{"formula": "a free-standing (101) film of 6 cation layers cut from tetragonal (P42/nmc) HfO2", "case": "indexed on a 3.6 × 3.6 × 5.2 Å cell, bare, doped with 2 Lu for Hf and 1 O vacancy per 45 Å² cell, dopants in the outermost cation layer", "xc": "r2SCAN on r2SCAN+rVV10 geometries", "remark": "not checked against measurements; the doped film is only metastable", "solution energy (taking up bixbyite Lu2O3 and giving off monoclinic HfO2) [eV per Lu]": -0.533, "change on doping in the vacuum-level step (face near the dopants minus far face) [eV]": 0.08}